Calculated properties

Q: What does PBEsol on HSE06 geometries give for a pair made of silicon on the zirconium site and lanthanum on the zirconium site in monoclinic zirconia (charge 0, spin 1/2, about C1 symmetry, nucleus: Zr with 7 O at 2.03 to 2.24 Å, 2.22 Å from the atom with the most spin) (remark: a lower, rearranged state exists; the isotropic part lacks core polarization)?
A: The Zr-91 spin-dipolar hyperfine constant A_dip (A∥ = A_iso + 2A_dip) is 0.36 MHz.